First-principles data

compound; system; method; remark; result
tetragonal (P42/nmc) Hf0.5Zr0.5O2 with Al on 12.5% of the cation sites, Ti on 6.25% of the cation sites and compensating vacancies on 3.12% of the O sites; stress-free, one quasi-random Hf13Zr13Al4Ti2O62 cell; GGA-PBEsol; not checked against measurements; "shortest cell edge in the pseudocubic setting 5.020 Å; intermediate edge length of the pseudocubic cell 5.035 Å; longest pseudocubic lattice constant 5.182 Å"
atomic H coadsorbed with 9.9 preadsorbed Si atoms per nm² on Rh(111); in-plane cell area 1.01 nm²; rev-vdW-DF2; -; "net Bader charge of the adsorbate -0.62 e; work-function difference between the surface with and without the adsorbate -0.10 eV; highest harmonic wavenumber of the adsorbate 2078 cm⁻¹"